Computed values

We ran r2SCAN meta-GGA on monoclinic NiNb$_{2}$S$_{4}$Se$_{2}$ (C2/m) (remark: doubtful: it includes the strain energy of another functional's geometry) and found that its formation energy per atom is -0.92 eV per atom. When LiFeCl4 (I-4) is calculated with GGA-PBEsol, the formation energy per atom is -1.13 eV per atom. When RbCuCl3 (I4/mmm) is calculated with MACE-MPA-0 (machine-learned potential), the formation energy per atom is -1.23 eV per atom. We ran rMS-RPBEl on orthorhombic ordered Mg$_{0.4}$Zn$_{0.6}$S (Imm2) (remark: doubtful: it includes the strain energy of another functional's geometry) and found that its formation energy per atom is -0.98 eV per atom. When TiMo2Ga2 (P4/mbm) is calculated with r2SCAN meta-GGA, the formation energy per atom is -0.28 eV per atom. When SrYCuSTe2 (Cmcm) is calculated with GGA-PBEsol, the formation energy per atom is -1.38 eV per atom. We ran r2SCAN meta-GGA on monoclinic ordered Sc$_{4}$CTe$_{0.5}$Se$_{0.5}$S (C2/m) and found that its formation energy per atom is -1.22 eV per atom. We ran SG4 on rhombohedral Y$_{3}$In$_{3}$ZrTe$_{8}$ (R-3m) and found that its formation energy per atom is -0.90 eV per atom. When hexagonal B$_{6}$P$_{5}$N (P-62m) is calculated with DFT-LDA (remark: doubtful: it includes the strain energy of another functional's geometry), the formation energy per atom is -0.07 eV per atom. We ran WC on trigonal MnFe (P-3m1) (remark: doubtful: it includes the strain energy of another functional's geometry) and found that its formation energy per atom is 0.09 eV per atom. We ran SevenNet-l3i5 (machine-learned potential) on orthorhombic Sc$_{5}$Co$_{2}$In$_{4}$ (Pbam) and found that its formation energy per atom is -0.49 eV per atom. When tetragonal Nb$_{8}$Pt (I4/mmm) is calculated with GGA-PBEsol, the formation energy per atom is -0.19 eV per atom.